the reaction RuCl* → Ru* + Cl* on Al/Ru-terminated RuAl(110) by rev-vdW-DF2 → length of the breaking Ru-Cl bond in the transition state 2.88 angstrom, imaginary frequency of the transition state (magnitude, rigid slab) 53 cm-1, net Bader charge of the adsorbate at the transition state -1.12 e, ΔZPE‡ (forward) -0.01 eV